Computed values

| Compound | Space group | Functional | Calculated band gap with SOC [eV] |
|---|---|---|---|
| Y₂Fe₂RhIr₂B₄ | Fmmm, #69 | r²SCAN | 0.00 |
| Ca2PtAlO6 | P21/c | HSE | 0.00 |
| Ta₂MoZn | P4/mmm, #123 | r²SCAN | 0.00 |
| La₂MgAu₃Ge₄ | P-4m2, #115 | r²SCAN | 0.00 |
| In₄Sn | C2/m, #12 | r²SCAN | 0.00 |
| Y2PtAl6Si4 | R-3m | r²SCAN | 0.00 |
| HfZrCSb | P-3m1, #164 | r²SCAN | 0.00 |
| Hf6Ir7Al16 | Fm-3m | r²SCAN | 0.00 |
| Pt₂Ag₂Au₃ | C2/m, #12 | r²SCAN | 0.00 |
| SrAu₃Ge₃ | P2₁/m, #11 | r²SCAN | 0.00 |
| BiInS₂ | P2, #3 | HSE | 0.00 |
| AuGeTe | Pca2₁, #29 | HSE | 0.00 |